| Compound | Symmetry | System | Theory | Remark | Result | measured |
|---|---|---|---|---|---|---|
| Mo1 Si6 W2 | C2/m | (001) slab, 13.4 Å film | WC | doubtful: it includes the strain energy of another functional's geometry | specific surface energy 3.08 J/m^2 | - |
| Cl8 Mg3 Zn1 | P1 | - | PBEsol | - | conduction-band effective mass 0.47 mₑ | - |
| body-centered tetragonal Sn | I4/mmm | - | rSCAN | - | density of electronic states g(E) within roughly 0.2 eV on either side of the Fermi level 0.508 states/eV per atom; average band velocity magnitude at E_F 15.94 10⁵ m/s | - |
| In1 N1 | - | (10-10) film, about 12 Å thick, with Al for the outermost In | PBEsol | - | electron affinity (EA) 4.76 eV | - |
| 3R-MoSSe | R3m | sheet, 2 layers | r²SCAN+rVV10 | - | computed lowest direct band-gap energy E_dir 1.246 eV | - |
| Ge2 Ir1 Pt1 | Pmn2_1 | - | SevenNet-0 (machine-learned potential) | - | bulk modulus B 140 GPa | - |
| K1 Li1 Te1 | P4/nmm | Cd atom occupying a Li lattice site, under +1.5% of biaxial strain in the (001) plane, 1 in 8 | WC | doubtful: it includes the strain energy of another functional's geometry | substitution energy E_sub 2.18 eV | - |
| L10-ordered MnGa | - | neutral Ga-on-Mn antisite, 32-atom cell, Ga-rich | vdW-DF-C09 | doubtful: it includes the strain energy of another functional's geometry | defect formation enthalpy ΔH_f 0.59 eV | - |
| Co3 Ir1 | P6_3/mmc | (0001) slab, 4.1 Å film | PBE | - | average nearest-neighbor distance ⟨d_NN⟩ 2.459 Å; film thickness measured between the outermost atomic centers 2.028 Å; min. internuclear distance 2.444 Å | - |
| rock-salt NaBr | Fm-3m | (110) surface, 6.3 Å film | LDA | - | specific surface energy 0.39 J/m^2 | NaBr (Fm-3m): surface energy = 0.178 J/m² ((001) face, extrapolated to 0 K, cleavage or contact angle) |
| Al | - | (110) film, about 10 Å thick, with Ni for the outermost Al | LDA | - | density of electronic states g(E) within roughly 0.2 eV on either side of the Fermi level 0.487 states/eV per atom | - |
| TiSnS3Se | P3m1 | Sb substituting for Se, 1 in 4 | r²SCAN+D3(BJ) | - | lattice parameter a 3.568 Å; unit cell dimension c 12.20 Å; average distance from the impurity site to the 3 nearest atoms 2.877 Å; volume change per atom 1.680 % | - |